Calculated properties

tetragonal MoWNb2 (P4/mmm, #123) / DFT-PBEsol / elastic stiffness constant C13: 157.4 GPa / elastic stiffness constant C33: 408.1 GPa / elastic stiffness constant C44: 67.05 GPa / VRH Poisson's ratio: 0.340 / isotropic aggregate VP: 5.496 km s⁻¹ / polycrystalline transverse sound velocity: 2.707 km s⁻¹
Ca2BiSbO6 (R-3) / DFT-PBEsol / elastic stiffness constant C13: 74.60 GPa / elastic stiffness constant C33: 169.2 GPa / elastic stiffness constant C44: 58.40 GPa / VRH Poisson's ratio: 0.294
trigonal IrPbKH6 (P3m1, #156) / DFT-PBEsol / elastic stiffness constant C13: 6.50 GPa / elastic stiffness constant C33: 18.63 GPa / elastic stiffness constant C44: 4.34 GPa / VRH Poisson's ratio: 0.284
tetragonal CrMn2CGe (I4/mcm, #140) / DFT-PBEsol (remark: doubtful) / elastic stiffness constant C13: 106.7 GPa / elastic stiffness constant C33: 481.8 GPa / elastic stiffness constant C44: 81.87 GPa / VRH Poisson's ratio: 0.285 / isotropic aggregate VP: 7.047 km s⁻¹ / polycrystalline transverse sound velocity: 3.864 km s⁻¹